Calculated properties

the reaction SiI2OC(CH3)(CHC(CH3)(O))* → SiIOC(CH3)(CHC(CH3)(O))* + I* on Sc/Si-terminated ScSi(010) (axes c < a < b) was studied in optB88-vdW//rev-vdW-DF2 (remark: not checked against measurements), where its ΔrE for separately adsorbed species equals -1.09 eV.
Within RPBE//rev-vdW-DF2, CHC(C)CHCHC(ads) → CHCCHCHC(ads) + C(ads) on Al-terminated Ni2Al3(10-11) (remark: not checked against measurements) is found to have a ΔrE for separately adsorbed species of -0.64 eV.
Within rev-vdW-DF2, the reaction N2H4* → NH2NH* + H* on Ru(0001) precovered with 1.3 hfac per nm² (1.59 nm² cell, hfac: hexafluoroacetylacetonate) (remark: not checked against measurements) is found to have a ΔrE for separately adsorbed species of -0.41 eV.
Within rev-vdW-DF2//r²SCAN+rVV10, the ligand transfer F* + CH3COOH → CH3COO* + HF, which hands CH3COO to a top Zr atom (originally bonded to 6 F) on β-ZrF4(100) (1.54 nm² cell) (remark: not checked against measurements; the product has a lower form) is found to have an energy of the separated products relative to the separated reactants of 0.38 eV and an energy to desorb the gaseous product of 0.87 eV.